Sr2GaO4 (I4/mmm)
functional: SevenNet-0 (machine-learned potential)
B0: 110 GPa

Mo3Cu2Al (P4/mmm)
functional: PBEsol
B0: 212 GPa

Fr3TeS (P-6)
functional: PBEsol
B0: 14 GPa

YRuRh2C (P4/mmm)
functional: PBEsol
B0: 228 GPa

MoPdGeSi (Pmn21)
functional: PET-OMat-S (machine-learned potential)
remark: doubtful: it relaxed to a cell whose proportions differ from the given one's by over 8%
B0: 150 GPa

ordered Ga0.5Al0.5P (P21/m)
functional: r2SCAN
B0: 81 GPa

MnSbO2I (P21/m)
functional: r2SCAN
remark: not the ground state
B0: 33 GPa

NbMo2 (Cmcm)
functional: PBEsol
B0: 247 GPa